DFT results

At the optPBE-vdW level, OsSb6O12 (space group R-3) (on the lattice of OsBi6O12) shows a density of states within about 0.4 eV of the Fermi level of 0.337 states/eV per atom. According to DFT-LDA, orthorhombic CuPd2Ge (space group No. 59) (at the lattice parameters of Pd2CuSn) has a density of states within about 0.4 eV of the Fermi level of 0.488 states/eV per atom. According to r2SCAN+rVV10, trigonal VWSSe2Te (space group No. 156) has a density of states within about 0.4 eV of the Fermi level of 0.288 states/eV per atom, a spin polarisation near the Fermi level of 6.69 % and a largest spin moment on one atom of 1.193 μB. At the r2SCAN meta-GGA level, monoclinic MoW3N4 (space group No. 8) shows a density of states within about 0.4 eV of the Fermi level of 0.529 states/eV per atom. At the v2-sregTM level, tetragonal Rh6TiHf3Y2 (space group No. 107) shows a density of states within about 0.4 eV of the Fermi level of 0.752 states/eV per atom. According to SCAN+rVV10, cubic MnZr2S4 (space group No. 227) ((001)-layered antiferromagnetic order) has a density of states within about 0.4 eV of the Fermi level of 0.468 states/eV per atom and a largest spin moment on one atom of 4.072 μB. At the r2SCAN+SOC level, triclinic Al3AgCu3 (space group No. 1) (P1-ordered, unlike-pair fraction 50%) shows a density of states within about 0.4 eV of the Fermi level of 0.265 states/eV per atom. At the HSE06 hybrid DFT level, orthorhombic Al4OsLa (space group No. 51) ((010) in-plane biaxial strain of -1.2%) shows a density of states within about 0.4 eV of the Fermi level of 0.321 states/eV per atom.